Computed values

* β-Si3N4 in P63/m, B on Si's site next to C on Si's site, net spin 1 μB at charge -2 and 0 μB at charge -3: DFT (r2SCAN) (remark: the pair isn't bound at some charges; such energies were too low in their lab check) E_abs for electron photoemission to the conduction band from q = -3 (vertical) 3.31 eV, vertical emission energy for radiative capture of a hole by the defect in charge state -3 1.68 eV
* quartz (SiO₂) in P3₂21, C dopant on a Si site neighboring an O vacancy, total magnetic moment 0 μB for q = -2 and 1 μB for q = -3, metastable configuration at q = -2: DD-r2SCAN (remark: it has rearranged away from the named sites; an unsure charge correction; such values missed their lab check) E_abs for electron photoemission to the conduction band from q = -3 (vertical) 4.10 eV, vertical emission energy for radiative capture of a hole by the defect in charge state -3 6.48 eV
* monoclinic HfO₂, Nb dopant on a Hf site neighboring a Si dopant on a Hf site, net magnetization 1 μB (q = -2), 2 μB (q = -3): DD-r2SCAN (remark: may be a broken-symmetry spin state; the pair isn't bound at some charges; such values missed their lab check) E_abs for electron photoemission to the conduction band from q = -3 (vertical) 1.87 eV
* c-In₂O₃, Ga dopant on an In site neighboring an In vacancy, at In sites with 6 O neighbors (average 2.19 Å) and 6 O neighbors (average 2.19 Å), spin moment 1 μB in the -2 charge state and 0 μB in the -3 charge state, with the -3 charge state in a metastable structure: DD-r2SCAN (remark: one charge is never the lowest (negative U); such values missed their lab check) E_abs for electron photoemission to the conduction band from q = -3 (vertical) 2.08 eV
* Si, substitutional Al neighboring substitutional N, net magnetization 0 μB (q = 0), 1 μB (q = -1): DD-r2SCAN (remark: such values missed their lab check) E_abs for electron photoemission to the conduction band from q = -1 (vertical) 0.90 eV, vertical emission energy for radiative capture of a hole by the defect in charge state -1 0.25 eV
* AlN, Ir dopant on an Al site, net magnetization 1 μB (q = -3), 0 μB (q = -4): DD-r2SCAN (remark: an unsure charge correction; such values missed their lab check) E_abs for electron photoemission to the conduction band from q = -4 (vertical) 1.34 eV, vertical emission energy for radiative capture of a hole by the defect in charge state -4 5.31 eV
* wurtzite BeO in P6₃mc, F dopant on an O site, net magnetization 1 μB (q = 0), 0 μB (q = -1): DFT (r2SCAN) (remark: one charge is never the lowest (negative U); such energies were too low in their lab check) E_abs for electron photoemission to the conduction band from q = -1 (vertical) 4.34 eV, vertical emission energy for radiative capture of a hole by the defect in charge state -1 4.22 eV
* HfZrO4 in Pc, Al on Zr's site next to interstitial H, net spin 1 μB at charge +1 and 0 μB at charge 0: DD-r2SCAN (remark: the same atoms are lower as another defect; the host also self-traps holes; such values missed their lab check) vertical hole photoionization energy of the defect in charge state +1 2.37 eV
* InGaZnO₄ in P2/m, N dopant on an O site neighboring a Zn-on-Ga antisite defect, ordered cation arrangement, at the O site with 1 Ga and 3 In nearest neighbours, mean distance 2.15 Å, net magnetization 1 μB in charge state +3 and 2 μB in charge state +2, metastable structure in charge state +2: DFT (r2SCAN) (remark: it has rearranged away from the named sites; an unsure charge correction; such energies were too low in their lab check) E_abs for electron photoemission to the conduction band from q = +2 (vertical) 0.92 eV, vertical emission energy for radiative capture of a hole by the defect in charge state +2 0.87 eV
* 4H-SiC in P63mc, O on C's site next to interstitial H, on the quasi-cubic site of C, net spin 1 μB at charge 0 and 0 μB at charge -1, in a metastable form at charge 0: hybrid DFT (HSE06) (remark: such energies were too low in their lab check) E_abs for electron photoemission to the conduction band from q = -1 (vertical) 1.71 eV, vertical emission energy for radiative capture of a hole by the defect in charge state -1 1.43 eV
* zinc-blende GaP in F-43m, Pt on Ga's site, net spin 1 μB at charge -2 and 0 μB at charge -3: HISS (remark: such values missed their lab check) E_abs for electron photoemission to the conduction band from q = -3 (vertical) 0.34 eV, vertical emission energy for radiative capture of a hole by the defect in charge state -3 2.20 eV
* tetragonal SrTiO3 in I4/mcm, Os on Ti's site, net spin 1 μB at charge -1 and 0 μB at charge -2: DFT (r2SCAN) (remark: depends on the cell's size; may include a distortion of the host itself; such energies were too low in their lab check) E_abs for electron photoemission to the conduction band from q = -2 (vertical) 0.60 eV, vertical emission energy for radiative capture of a hole by the defect in charge state -2 1.70 eV